Calculated properties

compound  system  method  remark  result
gas-phase reaction MoO2(CH3O)Cl + CH3OH → MoO2(CH3O)2 + HCl  -  ωB97M-V//ωB97X-D3(BJ)  this method missed its lab check on transition metals' reaction enthalpies  298 K reaction enthalpy 14.8 kJ/mol; reaction Gibbs free energy (T = 100 °C, p = 1 bar) 23.4 kJ/mol; reaction Gibbs free energy (T = 200 °C, p = 1 bar) 26.2 kJ/mol; reaction Gibbs free energy (T = 300 °C, p = 1 bar) 28.9 kJ/mol; reaction Gibbs free energy (T = 400 °C, p = 1 bar) 31.6 kJ/mol
gas-phase ligand exchange Co(Me-amd)2 + AlH3 → CoH(Me-amd) + AlH2(Me-amd)  Me-amd: N,N'-dimethylacetamidinate  PBE0-D3(BJ)//ωB97X-D3(BJ)  not checked against measurements  298 K reaction enthalpy -61.4 kJ/mol
the gas-phase silylation Mo(N(CH3)2)4 + Si2H6 → Mo(N(CH3)2)3(SiH3) + SiH3N(CH3)2  -  r²SCAN-D4//ωB97X-D3(BJ)  not checked against measurements; a ground state's spin is unsure  298 K reaction enthalpy 1.9 kJ/mol
oxo-transfer reaction Ir(CH2CHCH2)(CO)2 + N2O → IrO(CH2CHCH2)(CO)2 + N2 in the gas phase  -  PW6B95-D3(BJ)//ωB97X-D3(BJ)  the same calculation in ωB97M-V missed its lab check on transition metals' reaction enthalpies  298 K reaction enthalpy -32.2 kJ/mol
the gas-phase abstraction Al(CH3CH(CH3)O)(CH3)2 + CF3 → Al(CH3CH(CH2)O)(CH3)2 + CHF3  -  PBE0-D3(BJ)//ωB97X-D3(BJ)  -  298 K reaction enthalpy -10.8 kJ/mol
the gas-phase ligand exchange Ta(CH3)3Cl2 + SiCl(CH3)3 → Ta(CH3)2Cl3 + Si(CH3)4  -  ωB97M-V//ωB97X-D3(BJ)  not checked against measurements  298 K reaction enthalpy -39.1 kJ/mol; reaction Gibbs free energy (T = 100 °C, p = 1 bar) -34.3 kJ/mol; reaction Gibbs free energy (T = 200 °C, p = 1 bar) -33.4 kJ/mol; reaction Gibbs free energy (T = 300 °C, p = 1 bar) -32.6 kJ/mol; reaction Gibbs free energy (T = 400 °C, p = 1 bar) -31.9 kJ/mol
gas-phase reaction between AlCl3 and GeH2 yielding the insertion product Al(GeH2Cl)Cl2  -  PW6B95-D3(BJ)//ωB97X-D3(BJ)  the bond is only partly broken in the product  298 K reaction enthalpy -124.0 kJ/mol
the gas-phase protolysis Sc(Me-amd)Cp2 + HCOOH → Sc(Me-amd)(HCOO)Cp + CpH  Me-amd: N,N'-dimethylacetamidinate  PBE0-D3(BJ)//ωB97X-D3(BJ)  the same calculation in ωB97M-V missed its lab check on transition metals' reaction enthalpies  298 K reaction enthalpy -34.3 kJ/mol
the gas-phase protolysis GaF3 + CH3C(O)OH → Ga(CH3C(O)O)F2 + HF  -  ωB97M-V//ωB97X-D3(BJ)  -  298 K reaction enthalpy -60.5 kJ/mol; reaction Gibbs free energy (T = 100 °C, p = 1 bar) -49.2 kJ/mol; reaction Gibbs free energy (T = 200 °C, p = 1 bar) -46.1 kJ/mol; reaction Gibbs free energy (T = 300 °C, p = 1 bar) -43.2 kJ/mol; reaction Gibbs free energy (T = 400 °C, p = 1 bar) -40.3 kJ/mol
gas-phase reaction MoO2Br2 + Si(NH2)3 → MoOBr2 + Si(O)(NH2)3  second reactant: a molecular model of a K centre, which is a threefold Si with an unpaired electron; surface modeled: silicon nitride  r²SCAN-D4//ωB97X-D3(BJ)  not checked against measurements; the pair has a much lower bound form, so the molecule may stay on the site instead  298 K reaction enthalpy 112.5 kJ/mol
Sn(CH3)4 + Zn(C2H5)2 → Sn(C2H5)(CH3)3 + Zn(C2H5)(CH3) (gas-phase ligand exchange)  -  PW6B95-D3(BJ)//ωB97X-D3(BJ)  not checked against measurements  298 K reaction enthalpy -7.8 kJ/mol
gas-phase reaction MoH(O)2Br + H2 → MoH2(O)2 + HBr  -  PW6B95-D3(BJ)//ωB97X-D3(BJ)  the same calculation in ωB97M-V missed its lab check on transition metals' reaction enthalpies  298 K reaction enthalpy 147.1 kJ/mol
the gas-phase protolysis HfH3I + H2 → HfH4 + HI  -  PW6B95-D3(BJ)//ωB97X-D3(BJ)  the same calculation in ωB97M-V missed its lab check on transition metals' reaction enthalpies  298 K reaction enthalpy 194.6 kJ/mol
gas-phase oxidative addition IrCp + HI → IrHCpI  -  PBE0-D3(BJ)//ωB97X-D3(BJ)  the same calculation in ωB97M-V missed its lab check on transition metals' reaction enthalpies; strong spin-orbit coupling is left out  298 K reaction enthalpy -380.4 kJ/mol
NbBr5 + SiCl4 → NbBr4Cl + SiBrCl3 (gas-phase ligand exchange)  -  ωB97M-V//ωB97X-D3(BJ)  not checked against measurements  298 K reaction enthalpy 5.8 kJ/mol; reaction Gibbs free energy (T = 100 °C, p = 1 bar) -1.3 kJ/mol; reaction Gibbs free energy (T = 200 °C, p = 1 bar) -3.3 kJ/mol; reaction Gibbs free energy (T = 300 °C, p = 1 bar) -5.4 kJ/mol; reaction Gibbs free energy (T = 400 °C, p = 1 bar) -7.5 kJ/mol
formation of Si(CH2)(CH3)3 and CH4 from Si(CH3)4 and CH3 via gas-phase abstraction  -  CCSD(T)//ωB97X-D3(BJ)  -  298 K reaction enthalpy -13.7 kJ/mol
gas-phase reaction HfI4 + H2O2 → Hf(OOH)I3 + HI  -  PBE0-D3(BJ)//ωB97X-D3(BJ)  the same calculation in ωB97M-V missed its lab check on transition metals' reaction enthalpies  298 K reaction enthalpy -5.1 kJ/mol
the gas-phase protolysis ZnCl2 + CH3CH(CH3)OH → Zn(CH3CH(CH3)O)Cl + HCl  -  PW6B95-D3(BJ)//ωB97X-D3(BJ)  -  298 K reaction enthalpy 86.2 kJ/mol
the gas-phase abstraction Cu(iPr-amd) + NH2 → Cu(CH3CH(CH2)NC(CH3)NCH(CH3)CH3) + NH3  iPr-amd: N,N'-diisopropylacetamidinate  r²SCAN-D4//ωB97X-D3(BJ)  the same calculation in ωB97M-V missed its lab check on transition metals' reaction enthalpies  298 K reaction enthalpy -86.5 kJ/mol
the gas-phase addition Mo((CH3)3CN)2(N(CH3)2)2 + N2H4 → Mo((CH3)3CNH)((CH3)3CN)(N(CH3)2)2(NH2NH)  -  PBE0-D3(BJ)//ωB97X-D3(BJ)  not checked against measurements  298 K reaction enthalpy 17.9 kJ/mol
the gas-phase ligand exchange SiCl(CH2CH3)(CH3)2 + Zn(C2H5)2 → SiCl(CH2CH3)2(CH3) + Zn(C2H5)(CH3)  -  r²SCAN-D4//ωB97X-D3(BJ)  not checked against measurements  298 K reaction enthalpy -9.0 kJ/mol
gas-phase protolysis Ni(EtCp)2 + N2H4 → Ni(NH2NH)(EtCp) + EtCpH  EtCpH: 1-ethylcyclopentadiene  r²SCAN-D4//ωB97X-D3(BJ)  the same calculation in ωB97M-V missed its lab check on transition metals' reaction enthalpies  298 K reaction enthalpy 83.1 kJ/mol
BCl2CH3 + Al(CH3)3 → BCl(CH3)2 + Al(CH3)2Cl (gas-phase ligand exchange)  -  PBE0-D3(BJ)//ωB97X-D3(BJ)  not checked against measurements  298 K reaction enthalpy -95.8 kJ/mol
formation of SnCl and CH3Cl from SnCl2 and CH3 via gas-phase abstraction  -  r²SCAN-D4//ωB97X-D3(BJ)  -  298 K reaction enthalpy 66.0 kJ/mol